Simulation summary

- Al5AgSe8 (F-43m): r2SCAN meta-GGA formation energy -0.87 eV/atom
- triclinic CdZn3Be2SeS3Te2 (P1): HSE06 hybrid DFT formation energy -0.76 eV/atom
- monoclinic Na2Ti2O5 (sodium dititanate) (C2/m): BEEF-vdW (remark: doubtful: it includes the strain energy of another functional's geometry) formation energy -2.70 eV/atom [experimental value: Na2Ti2O5 (phase not stated): formation enthalpy = -2539.7 kJ/mol (298 K)]
- monoclinic Sn2Sb2Te5 (Cm): GGA-PBEsol formation energy -0.15 eV/atom
- orthorhombic C2GeSi7 (Imm2): rev-vdW-DF2 formation energy 0.30 eV/atom
- tetragonal barium palladium phosphide (BaPd2P2) (P4/mmm): r2SCAN meta-GGA formation energy -0.91 eV/atom
- monoclinic palladium platinum silver sulfide (PdPtAgS3) (C2/m): r2SCAN+SOC formation energy -0.39 eV/atom
- trigonal Ca-Ru-Zn compound Ca2RuZn6 (P-3m1): GGA-PBEsol formation energy -0.19 eV/atom
- Au6Pd (P4/mmm): DFT-LDA formation energy 0.04 eV/atom
- monoclinic Sn2SiN4 (P21/m): r2SCAN meta-GGA (remark: doubtful: two programs disagree under PBEsol) formation energy -0.20 eV/atom
- hexagonal rhodium germanide (Rh2Ge) (P-62m): rSCAN formation energy -0.38 eV/atom
- CaSn2S3 (I4/mmm): vdW-DF3-opt2 formation energy -1.14 eV/atom
- Zr5TaAu2 (P-4m2): GGA-PBEsol formation energy -0.34 eV/atom
- trigonal tantalum tungsten molybdenum carbide (Ta2WMoC4) (P3m1): HSE06 hybrid DFT (remark: doubtful: it includes the strain energy of another functional's geometry) formation energy -0.14 eV/atom
- tetragonal Zr-Mo-Pd compound Zr2MoPd (P4/mmm): vdW-DF2 formation energy -0.44 eV/atom
- monoclinic In2CdCu2Se3S2 (Cm): r2SCAN meta-GGA formation energy -0.62 eV/atom
- cubic zinc zirconium oxide (Zn6ZrO8) (Fm-3m): SevenNet-l3i5 (machine-learned potential) formation energy -1.59 eV/atom
- scheelite-type ScVO4 (I41/a): HSE06 hybrid DFT formation energy -2.97 eV/atom
- tetragonal Au-Ag compound Au3Ag2 (I4/mmm): GGA-PBEsol formation energy -0.05 eV/atom
- monoclinic Ba8SiGe3O16 (Pm): r2SCAN meta-GGA formation energy -2.85 eV/atom
- rhombohedral Zr-V-Al compound Zr2VAl3 (R-3m): r2SCAN meta-GGA formation energy -0.48 eV/atom
- cubic Cr-Co compound CrCo3 (Pm-3m): DFT-LDA formation energy -0.04 eV/atom
- tetragonal Pb2SnCGe2 (I-4m2): optB88-vdW formation energy 0.67 eV/atom
- tetragonal zinc beryllium telluride (Zn2Be3Te5) (I-4m2): PET-OMAD-S+D3(BJ) (machine-learned potential) formation energy -0.29 eV/atom
- tetragonal Ba-Mg-La compound BaMg3La2 (P4/mmm): MACE-MPA-0 (machine-learned potential) formation energy -0.08 eV/atom
- cubic Ru-Au-Zn-Sn compound RuAuZnSn (F-43m): r2SCAN meta-GGA formation energy 0.12 eV/atom
- cubic Sr6Si2N (Fm-3m): LAK (remark: doubtful: it includes the strain energy of another functional's geometry) formation energy -0.36 eV/atom
- trigonal potassium lutetium niobium oxide (K3LuNb2O8) (P-3m1): GGA-PBEsol formation energy -2.64 eV/atom
- trigonal SnB2O3H2 (P31m): SevenNet-l3i5 (machine-learned potential) (remark: doubtful: it includes the strain energy of another functional's geometry) formation energy -1.40 eV/atom
- trigonal AlZr3CN (P-3m1): r2SCAN meta-GGA formation energy -1.16 eV/atom
- tetragonal barium calcium silicide (BaCaSi4) (I-4m2): GGA-PBEsol formation energy -0.40 eV/atom
- cubic Rb2SiH6 (Fm-3m): RPA@r2SCAN formation energy -0.25 eV/atom